Calculated properties

* single W adatom on the Cu(111) surface whose outermost layer is one-quarter Sn: r2SCAN+rVV10 (remark: the adatom is metastable, as it's lower once it enters or rearranges the surface; functionals disagree on its spin; the added element's arrangement is assumed) distance to the closest Cu atom at the energetically most favorable site 2.46 angstrom, perpendicular height over the clean surface's highest atom, in the most favorable site 1.13 angstrom, Bader charge in the ground-state adsorption site 0.26 e, abs(μ<sub>spin</sub>) on the adatom (Hirshfeld, lowest site) 1.95 μ_B